First-principles data

intermetallic GaAl$_2$Bi$_3$ (#31) (in the GaAl$_2$Sb$_3$ lattice) was studied in B1WC, where its theoretical bandgap energy equals 0.5 eV.

intermetallic HfPd$_2$Al (#123) was studied in M06-SX, where its D(E) averaged from about 0.4 eV below to about 0.4 eV above E$_F$ equals 0.423 states/eV per atom.

Y2AlGaO6 (P21/c) was studied in DFT-PBEsol, where its bulk elastic modulus equals 199 GPa.

Within r²SCAN+SOC, the niobium titanium indium boride NbTi$_2$InB (#123) is found to have a heat of formation of -0.4 eV per atom.

intermetallic VCo$_3$Al$_2$ (#123) ([001] axis strained uniaxially by -2.4%) was studied in PBEsol+SOC, where its net magnetization equals 0.3 Bohr magnetons per atom.

Within revTPSS, the lithium radium antimonide Li$_4$RaSb$_2$ (#166) is found to have an average volume per atom of 26 Å^3/atom.

Within rVV10, the tin scandium selenide SnSc$_4$Se$_7$ (#164) is found to have a bulk elastic modulus of 38 GPa.

BaZnO2 (Cmcm) (+2% biaxial strain in the (010) plane) was studied in mBEEF, where its theoretical lowest direct band-gap energy E$_{dir}$ equals 2.790 eV.